Calculated properties

Ba2CdSbO6 (Fm-3m) / SevenNet-0 (machine-learned potential) / longitudinal sound velocity vl (polycrystalline) 5.047 km/s / speed of sound (shear waves, polycrystal) 2.691 km/s / Debye characteristic temperature from elastic data 358.9 K